Formula & System & Theory & Remark & Result \\
\hline
pristine Cu(111) & reaction Si(OH)(OtBu)3 → Si(OtBu)3* + OH* (Si(OH)(OtBu)3 = tris(tert-butoxy)(hydroxy)silane), 1.48 nm² cell, gas at 10 Pa & transition-state theory on r²SCAN+rVV10 & this method missed its lab check on sticking probabilities; with estimated vibrations & log10 of the pre-exponential factor for the reaction from the adsorbed state in s⁻¹ at 250 °C 12.7; log k (base 10, k in s⁻¹) for the surface reaction from the adsorbed state at 250 °C -0.6 \\
clean TiN(100) & trihydrido(trimethylamine)aluminium adsorbed on a full inhibitor layer of butanethiol (bound by BuSH → C4H9S* + ½ H2; 5.6 per nm²), less one molecule per cell,, 1.78 nm² cell & rev-vdW-DF2//r²SCAN+rVV10 & not checked against measurements; its electronic state is in doubt; the adsorbed precursor has a lower state, perhaps behind a barrier; the reference layer relaxed to a lower form & adsorption energy of the intact molecule, negative when bound -0.35 eV \\
amorphous Si3N4 with 4.3 F and 4.3 NH per nm² & reaction Ru(PhEt)(Et-chd) → Ru(PhEt)* + Et-chd (Ru(PhEt)(Et-chd) = (1-ethyl-1,4-cyclohexadiene)(ethylbenzene)ruthenium), 1.16 nm² cell, gas at 10 Pa & transition-state theory on optB88-vdW//r²SCAN+rVV10 & r2SCAN+rVV10 missed its lab check on sticking probabilities; a higher saddle may lie on the way; a lower path may exist; an approximate top, which may be no true saddle; its edge-sharing tetrahedra may be unusually reactive; one patch of a glass that a learned potential made; the slab has a lower form & log10 kr (reverse reaction, kr in s⁻¹) at 250 °C 1.9; log10 of the reactive uptake coefficient at 250 °C -12.8 \\
model Ru native oxide: disordered RuO₂ overlayer on Ru(0001), 3.8 OH per nm² & reaction Ru(chd)(CO)3 → C9H7O3Ru* + H* (by C-H scission; Ru(chd)(CO)3 = tricarbonyl(1,3-cyclohexadiene)ruthenium), 1.57 nm² cell & r²SCAN+rVV10 & not checked against measurements; one patch of a glass that a learned potential made & E(adsorbed products) − E(separated reactants) -1.61 eV \\
hydroxylated α-cristobalite SiO₂(101) (4.9 single silanols/nm²) & reaction O-[C3H9Si]* + HfCl4 → O-HfCl3* + [C3H9Si]Cl at a full inhibitor layer of (dimethylamino)trimethylsilane (bound by SiMe3(NMe2) + H* → SiC3H9* + C2H7N; 2.5 per nm²), less one molecule per cell,, 1.63 nm² cell, gas at 10 Pa & transition-state theory on r²SCAN+rVV10 & not checked against measurements; with estimated vibrations & log10 of the net rate per site in s⁻¹ at 150 °C, for this reaction in the absence of competing ones -13.0; log10 of the net rate per site in s⁻¹ at 250 °C, for this reaction in the absence of competing ones -10.7; log10 of the net rate per site in s⁻¹ at 350 °C, for this reaction in the absence of competing ones -9.1 \\
Mo native oxide, modeled as a-MoO₃ with 4.1 OH/nm² & reaction Mo(C6H6)2 → Mo(C6H6)* + C6H6, 1.46 nm² cell & HSE06-D3(BJ)//r²SCAN+rVV10 & not checked against measurements; a structure isn't fully relaxed; one patch of a glass that a learned potential made; other bonds change too & E(separated products) − E(separated reactants) -1.49 eV \\
pristine Ru(0001) & reaction C6H17N2Si* → CH2* + C5H15N2Si* at a full inhibitor layer of bis(dimethylamino)dimethylsilane (bound by SiMe2(NMe2)2 → SiC6H17N2* + ½ H2; 1.9 per nm²), 1.57 nm² cell & rev-vdW-DF2//r²SCAN+rVV10 & r2SCAN+rVV10 missed its lab check on layers' densities and losses & ΔE‡ 0.22 eV \\
Si(100)-(2×1):NH₂,H (one pair per dimer, NH₂ confined to one side of the dimer row) & reaction Si-H* + MoCl5 → Si-Cl* + MoHCl4 at a full inhibitor layer of butanethiol (bound by BuSH + NH2* → C4H9S* + NH3; 3.4 per nm²), 1.18 nm² cell, gas at 10 Pa & transition-state theory on rev-vdW-DF2//r²SCAN+rVV10 & not checked against measurements; from a constrained structure, not a true saddle; the true top may be higher; with estimated vibrations & log k (base 10, k in s⁻¹) for the surface reaction from the adsorbed state at 400 °C 6.7; log10 kr (reverse reaction, kr in s⁻¹) at 400 °C 9.3; log10 of the reactive uptake coefficient at 400 °C -6.3 \\
pristine W(110) & tris(methylcyclopentadienyl)yttrium adsorbed on a full inhibitor layer of aniline (bound by aniline → C6H6N* + ½ H2; 2.7 per nm²), less one molecule per cell,, 1.48 nm² cell, gas at 10 Pa & transition-state theory on optB88-vdW//r²SCAN+rVV10 & not checked against measurements; with estimated vibrations & log₁₀ of the equilibrium fractional surface coverage of the undissociated molecule at 250 °C, reactions excluded -0.6 \\
amorphous HfO2 with 6.7 OH per nm² & reaction O-H* + HfCp(NMe2)3 → O-Hf(C5H5)(NMe2)2* + HNMe2 (HfCp(NMe2)3 = (cyclopentadienyl)tris(dimethylamido)hafnium) at a full inhibitor layer of octylphosphonic acid (bound by OctPO3H2 + OH* → PC8H17O3* + H* + H2O; 5.0 per nm²), 1.19 nm² cell, gas at 10 Pa & transition-state theory on ωB97M-V//r²SCAN+rVV10 & not checked against measurements; a structure isn't fully relaxed; from a constrained structure, not a true saddle; one patch of a glass that a learned potential made; the reference layer relaxed to a lower form; with estimated vibrations & log k (base 10, k in s⁻¹) for the surface reaction from the adsorbed state at 250 °C -158.6 \\
pristine Mo(110) & reaction MoCl5 → MoCl4* + Cl* at a full inhibitor layer of (dimethylamino)dimethyl(3,3,3-trifluoropropyl)silane (bound by SiMe2(C2H4CF3)(NMe2) → SiC7H15NF3* + ½ H2; 2.0 per nm²), less one molecule per cell,, 1.54 nm² cell, gas at 10 Pa & transition-state theory on optB88-vdW//r²SCAN+rVV10 & not checked against measurements; an upper limit; its electronic state is in doubt; other bonds change too; with estimated vibrations & log10 of the net rate per site in s⁻¹ at 250 °C, for this reaction in the absence of competing ones 4.1; log10 of the net rate per site in s⁻¹ at 400 °C, for this reaction in the absence of competing ones 4.1; log10 of the net rate per site in s⁻¹ at 550 °C, for this reaction in the absence of competing ones 4.0 \\
a-Al₂O₃ (7.2 OH/nm²) & reaction O-H* + MoCl5 → O-MoCl4* + HCl at a full inhibitor layer of benzoic acid (bound by PhCOOH + OH* → C7H5O2* + H2O; 4.5 per nm²), 1.11 nm² cell & r²SCAN+rVV10 & not checked against measurements; from a constrained structure, not a true saddle; one patch of a glass that a learned potential made; the slab has a lower form & ETS relative to the separated reactants 4.06 eV; activation barrier from the adsorbed state 4.60 eV; ΔE‡ shift of the TS level by the inhibitor (inhibited − uninhibited, best site on each) 5.38 eV \\
Si₀.₅Ge₀.₅(100) surface in which each Si–Ge dimer has OH on Si and H on Ge, with the OH alternating between the two sides of the row & reaction O-H* + MoCl5 → O-MoCl4* + HCl at a full inhibitor layer of (dimethylamino)trimethylsilane (bound by SiMe3(NMe2) + H* → SiC3H9* + C2H7N; 3.3 per nm²), less one molecule per cell,, 1.22 nm² cell & r²SCAN+rVV10 & not checked against measurements; one random arrangement of the alloy & E(adsorbed products) − E(separated reactants) -0.94 eV; E(separated products) − E(separated reactants) -0.77 eV \\
clean NiAl(110) & reaction [C4H9S]* + Ru(EtCp)2 → EtCp* + [C4H9S]Ru(EtCp) (Ru(EtCp)2 = bis(ethylcyclopentadienyl)ruthenium) at a full inhibitor layer of butanethiol (bound by BuSH → C4H9S* + ½ H2; 6.5 per nm²), 0.92 nm² cell & optB88-vdW//r²SCAN+rVV10 & not checked against measurements; a surface atom is drawn up, over an unknown barrier; an inhibitor lifts off the surface, over an unknown barrier; from a constrained structure, not a true saddle & ETS relative to the separated reactants 3.48 eV \\
AlN(0001), with NH2 on three in four of the top Al atoms and NH3 on the rest, carrying the product of Mo(cht)(CO)3 → Mo(cht)(CO)2* + CO & reaction Mo(cht)(CO)2* + H2 → Mo(cht)(CO)(H2)* + CO, 1.00 nm² cell, gas at 10 Pa & transition-state theory on rev-vdW-DF2//r²SCAN+rVV10 & not checked against measurements; the ligand could probably leave far faster unaided; the polar slab has an unscreened field; with estimated vibrations & log k (base 10, k in s⁻¹) for the surface reaction from the adsorbed state at 250 °C -8.5 \\
bare Ir(111) & MoCl5 adsorbed on a full inhibitor layer of aniline (bound by aniline → aniline*; 1.3 per nm²), less one molecule per cell,, 1.59 nm² cell & transition-state theory on r²SCAN+rVV10 & not checked against measurements; with estimated vibrations & Arrhenius parameter Ea of molecular desorption at 400 °C 4.29 eV; log10 of the pre-exponential for desorption of the adsorbed molecule without reaction, in s⁻¹, at 400 °C 19.1; base-10 logarithm of the rate constant for desorption of the intact molecule in s⁻¹ at 250 °C -22.3; base-10 logarithm of the rate constant for desorption of the intact molecule in s⁻¹ at 400 °C -13.0; base-10 logarithm of the rate constant for desorption of the intact molecule in s⁻¹ at 550 °C -7.2 \\